According to r²SCAN+rVV10, Ba3MnS5 (I4/mcm) has an electron density of states mass of 4.8 m_e, an effective density of conduction states at 300 K of 2.6e+20 per cm³, a distance to the next conduction band of its spin of 0.00 eV, a hole mass of 2.0 m_e, a hole density of states mass of 3.4 m_e and an effective density of valence states at 300 K of 1.6e+20 per cm³.
At the r²SCAN+rVV10 level, LiRbB2Br8 (R-3, no. 148) shows an electron density of states mass of 5.9 m_e, an effective density of conduction states at 300 K of 3.6e+20 per cm³, a distance to the next conduction band of 0.00 eV, a hole mass of 4.6 m_e, a hole density of states mass of 12 m_e and an effective density of valence states at 300 K of 1.1e+21 per cm³.
At the r2SCAN meta-GGA level, copper(III) fluoride (P6322, no. 182) shows an electron density of states mass of 8.8 m_e, an effective density of conduction states at 300 K of 6.6e+20 per cm³, a distance to the next conduction band of its spin of 0.05 eV, a hole mass of 3.0 m_e, a hole density of states mass of 4.8 m_e and an effective density of valence states at 300 K of 2.6e+20 per cm³.
At the r2SCAN meta-GGA level, CsCrTe2O8 (P-3) shows an electron density of states mass of 0.69 m_e, an effective density of conduction states at 300 K of 1.4e+19 per cm³, a distance to the next conduction band of its spin of 0.44 eV, a hole mass of 17 m_e, a hole density of states mass of 12 m_e and an effective density of valence states at 300 K of 1.1e+21 per cm³.